Simulation summary

crystal  case  method  remark  result
isolated slab with 6 metal-atom layers built from bulk P21/c HfO$_{2}$ in the ($\bar{1}$11) orientation  2×1 cell, bare, doped with 2 La for Hf and 1 O vacancy per 87 Å² cell, dopants in the outermost cation layer  r²SCAN+rVV10  not checked against measurements  ΔE$_{sol}$(La) (hex. La$_{2}$O$_{3}$ in, monoclinic HfO$_{2}$ out) -0.742 eV per La; change in vacuum-level discontinuity on dopant incorporation (surface near the dopants minus remote surface) -0.85 eV
slab model of the tetragonal Hf$_{0.5}$Zr$_{0.5}$O$_{2}$ (101) surface (P42/nmc, free-standing, 6 cation layers)  indexed on a 3.6 × 3.6 × 5.2 Å cell, Hf and Zr in alternate planes, with 2 H2O taken up on each face, doped with 2 La for Hf and 1 O vacancy per 45 Å² cell, dopants in the outermost cation layer at the face with the higher vacuum level before doping  LDA on r²SCAN+rVV10 geometries  not checked against measurements; includes a lasting rearrangement of the host  ΔE$_{sol}$(La) (hex. La$_{2}$O$_{3}$ in, monoclinic HfO$_{2}$ out) -0.709 eV per La